Calculated properties

Crystal; Space group; Case; Functional; Result; lab value
cubic perovskite BaZrO₃; -; P atom occupying an O lattice site (P(O)), 8.33% P; DFT (PBEsol); "net spin magnetization integrated over the cell 1 Bohr magnetons; largest local magnetic moment (spin contribution) 0.436 Bohr magnetons"; -
4H-PbI₂; -; -; r2SCAN+D3(BJ); "unit-cell edge length a 4.581 Å; cell parameter along the c axis 14.20 Å"; a = 4.56, c = 13.96 Å (4H)
Pt2Al3; P-3m1; Mg substituting for Pt, 1 in 18; PET-MAD-S 1.6 (machine-learned potential); substitution energy 3.19 eV; -
Ti4RhCo; P4/mmm; -; DFT-LDA; DOS near EF (about ±0.4 eV) 0.844 states/eV per atom; -
CsH₂N; P2₁/m; (0 1 0) facet, 10.4 Å film; PBEsol+D3(BJ); calculated band gap 1.71 eV; -
BaSrO₂; P6̄m2; (112̄0) facet, 5.5 Å film; HSE06 hybrid DFT; calculated band gap 1.72 eV; -
Sc₂TeS; P6₃/mmc; -; r2SCAN meta-GGA; DOS near EF (about ±0.4 eV) 0.397 states/eV per atom; -
MnFeS₂; P4̄m2; -; HSEsol; calculated band gap 0.00 eV; -